We ran DFT-r2SCAN on the (010) triclinic intermetallic V₂Ni₁₃ surface [P1̄, triclinic] (11.4-Å-thick slab) and found that its work function is 4.6 eV.
When a (100) thin film of intermetallic BaZn₂InSn (thickness: approx. 9 Å, indexing: ordered cell, substitution: Ag for outermost In) is calculated with DFT-PBEsol, the mean distance to the nearest neighbour is 2.825 Å, the height between the outermost atoms is 7.190 Å and the distance from a replaced site to the nearest atom of the rest of the film is 2.674 Å.
When BaZn2Bi2 [P-3m1] is calculated with DFT-PBEsol, the formation energy is -0.3 eV per atom.
We ran SevenNet-l3i5 (machine-learned potential) on a neutral aluminum vacancy defect (site 1 of 2) in monoclinic Ga₂AlP₃ (gallium aluminum phosphide) [Cm, monoclinic] (vs. pure elements, 36 atoms/cell) and found that its formation energy is 3.6 eV.
When the (112̄0) trigonal intermetallic NiAgCu₄ surface [P3̄m1, trigonal] (7.8-Å-thick slab) is calculated with DFT-r2SCAN, the mean distance to the nearest neighbour is 2.447 Å, the distance between the film's outermost nuclei is 7.332 Å and the shortest distance between two atoms is 2.294 Å.
When trigonal ordered K₀.₅Na₀.₅CdSb [P3̄m1, trigonal] is calculated with PET-OMAD-S (machine-learned potential), the volume is 29 Å³ per atom.
When the (010) orthorhombic ordered PbSe₀.₆Te₀.₄ surface [Immm, orthorhombic] (9.4-Å-thick slab) is calculated with DFT-r2SCAN, the electron affinity is 3.7 eV.
We ran DFT-r2SCAN on antimony replacing tellurium (next to 3 Ti) in trigonal TiMnTe₄ (titanium manganese telluride) [P3̄m1, trigonal] (on 1 of 16 sublattice sites) and found that its density of states within about 0.4 eV of the Fermi level is 0.447 states/eV per atom, its spin polarisation near the Fermi level is 37.74 %, its net spin moment of the cell is 12.04 μB and its largest spin moment on one atom is 3.655 μB.